DFT results

La6AuIn in I4/mmm, 197Au Mössbauer spectrum / r²SCAN / Au quadrupole splitting -0.56 mm/s / principal EFG component Vzz at the Au site -5.29 ×10²¹ V/m² / η of the EFG at Au 0.00
hexagonal Mg2IrGe in #194, 193Ir Mössbauer spectrum / r²SCAN / Ir quadrupole splitting -1.09 mm/s / principal EFG component Vzz at the Ir site -7.08 ×10²¹ V/m² / η of the EFG at Ir 0.00
trigonal FeRhIr in #156, 193Ir Mössbauer spectrum / r²SCAN / Ir quadrupole splitting 0.47 mm/s / principal EFG component Vzz at the Ir site 3.02 ×10²¹ V/m² / η of the EFG at Ir 0.00
tetragonal Ta5NbIr2 in #115, 193Ir Mössbauer spectrum / r²SCAN / Ir quadrupole splitting 0.35 mm/s / principal EFG component Vzz at the Ir site 2.09 ×10²¹ V/m² / η of the EFG at Ir 0.73
monoclinic PdAuBi4 in #14, 197Au Mössbauer spectrum / r2SCAN+rVV10 / Au quadrupole splitting 0.12 mm/s
monoclinic Ti4RhIr in #12, 193Ir Mössbauer spectrum / r²SCAN / Ir quadrupole splitting -1.49 mm/s / principal EFG component Vzz at the Ir site -9.65 ×10²¹ V/m² / η of the EFG at Ir 0.02
orthorhombic Cs2AuPS4 in #57, 197Au Mössbauer spectrum / r2SCAN+rVV10 / Au quadrupole splitting -5.85 mm/s / principal EFG component Vzz at the Au site -55.2 ×10²¹ V/m² / η of the EFG at Au 0.01
Mg5Au4Zn4 in I4/m, 197Au Mössbauer spectrum / r²SCAN / Au quadrupole splitting 1.13 mm/s / principal EFG component Vzz at the Au site 10.4 ×10²¹ V/m² / η of the EFG at Au 0.42
Y2Ir3Ge in R-3m, 193Ir Mössbauer spectrum / r²SCAN / Ir quadrupole splitting 3.83 mm/s / principal EFG component Vzz at the Ir site 22.1 ×10²¹ V/m² / η of the EFG at Ir 0.88
tetragonal LaScHfIr2 in #119, 193Ir Mössbauer spectrum / r²SCAN / Ir quadrupole splitting -4.34 mm/s / principal EFG component Vzz at the Ir site -28.1 ×10²¹ V/m² / η of the EFG at Ir 0.09
monoclinic Ca2AuSn2 in #12, 197Au Mössbauer spectrum / r²SCAN / Au quadrupole splitting 1.82 mm/s / principal EFG component Vzz at the Au site 17.1 ×10²¹ V/m² / η of the EFG at Au 0.17
CaAu2In4 in Cmmm, 197Au Mössbauer spectrum / r²SCAN / Au quadrupole splitting -2.39 mm/s / principal EFG component Vzz at the Au site -22.3 ×10²¹ V/m² / η of the EFG at Au 0.25
tetragonal ScNiPdAu in #119, 197Au Mössbauer spectrum / r²SCAN / Au quadrupole splitting -2.70 mm/s / principal EFG component Vzz at the Au site -25.4 ×10²¹ V/m² / η of the EFG at Au 0.00
tetragonal SrAuZnGa2 in #119, 197Au Mössbauer spectrum / r²SCAN / Au quadrupole splitting -0.14 mm/s / principal EFG component Vzz at the Au site -1.29 ×10²¹ V/m² / η of the EFG at Au 0.00
triclinic Ag6AuSb in #2, 197Au Mössbauer spectrum / r²SCAN / Au quadrupole splitting 1.53 mm/s / principal EFG component Vzz at the Au site 14.4 ×10²¹ V/m² / η of the EFG at Au 0.04
tetragonal Ca2IrCu3Ge4 in #115, 193Ir Mössbauer spectrum / r²SCAN / Ir quadrupole splitting -1.19 mm/s / principal EFG component Vzz at the Ir site -7.70 ×10²¹ V/m² / η of the EFG at Ir 0.00
orthorhombic Mg5Ag6Au in #71, 197Au Mössbauer spectrum / r²SCAN / Au quadrupole splitting 0.28 mm/s / principal EFG component Vzz at the Au site 2.52 ×10²¹ V/m² / η of the EFG at Au 0.44
rhombohedral La2IrTe in #160, 193Ir Mössbauer spectrum / r2SCAN+rVV10 / Ir quadrupole splitting -1.01 mm/s / principal EFG component Vzz at the Ir site -6.57 ×10²¹ V/m² / η of the EFG at Ir 0.00
monoclinic Ca8PdAu2 in #12, 197Au Mössbauer spectrum / r²SCAN / Au quadrupole splitting -1.52 mm/s / principal EFG component Vzz at the Au site -13.7 ×10²¹ V/m² / η of the EFG at Au 0.53
monoclinic Ca2Ir2In in #15, 193Ir Mössbauer spectrum / r²SCAN / Ir quadrupole splitting -2.58 mm/s / principal EFG component Vzz at the Ir site -16.0 ×10²¹ V/m² / η of the EFG at Ir 0.52
NbV5Ir2 in P-4m2, 193Ir Mössbauer spectrum / r²SCAN / Ir quadrupole splitting 0.12 mm/s / principal EFG component Vzz at the Ir site 0.71 ×10²¹ V/m² / η of the EFG at Ir 0.97
orthorhombic Nb6PdAu in #65, 197Au Mössbauer spectrum / r²SCAN / Au quadrupole splitting 0.58 mm/s / principal EFG component Vzz at the Au site 5.31 ×10²¹ V/m² / η of the EFG at Au 0.47
tetragonal Ti2Mn2Ir2GaGe in #115, 193Ir Mössbauer spectrum / r²SCAN / Ir quadrupole splitting -1.04 mm/s / principal EFG component Vzz at the Ir site -6.39 ×10²¹ V/m² / η of the EFG at Ir 0.60
Cu4AuGa in Pmmn, 197Au Mössbauer spectrum / r²SCAN / Au quadrupole splitting 0.70 mm/s / principal EFG component Vzz at the Au site 6.54 ×10²¹ V/m² / η of the EFG at Au 0.30
Zr12IrIn3 in P4/mmm, 193Ir Mössbauer spectrum / r²SCAN / Ir quadrupole splitting 1.15 mm/s / principal EFG component Vzz at the Ir site 7.45 ×10²¹ V/m² / η of the EFG at Ir 0.00
Mg2AuAl in P63/mmc, 197Au Mössbauer spectrum / r²SCAN / Au quadrupole splitting 0.90 mm/s / principal EFG component Vzz at the Au site 8.50 ×10²¹ V/m² / η of the EFG at Au 0.00
trigonal BaIrSbO6 in #149, 193Ir Mössbauer spectrum / r²SCAN / Ir quadrupole splitting -5.42 mm/s / principal EFG component Vzz at the Ir site -35.1 ×10²¹ V/m² / η of the EFG at Ir 0.00
Rb3IrO6 in P4/mnc, 193Ir Mössbauer spectrum / r²SCAN / Ir quadrupole splitting 0.68 mm/s / principal EFG component Vzz at the Ir site 4.40 ×10²¹ V/m² / η of the EFG at Ir 0.00
hexagonal BaIr3Si2 in #191, 193Ir Mössbauer spectrum / r²SCAN / Ir quadrupole splitting 0.96 mm/s / principal EFG component Vzz at the Ir site 6.02 ×10²¹ V/m² / η of the EFG at Ir 0.44
orthorhombic LaAu in #62, 197Au Mössbauer spectrum / r²SCAN / Au quadrupole splitting 1.73 mm/s / principal EFG component Vzz at the Au site 15.0 ×10²¹ V/m² / η of the EFG at Au 0.74
tetragonal Mg5Pd4Au in #123, 197Au Mössbauer spectrum / r²SCAN / Au quadrupole splitting 0.24 mm/s / principal EFG component Vzz at the Au site 2.25 ×10²¹ V/m² / η of the EFG at Au 0.00
tetragonal HfIr4Zn2Ga in #123, 193Ir Mössbauer spectrum / r²SCAN / Ir quadrupole splitting 0.51 mm/s / principal EFG component Vzz at the Ir site 3.25 ×10²¹ V/m² / η of the EFG at Ir 0.29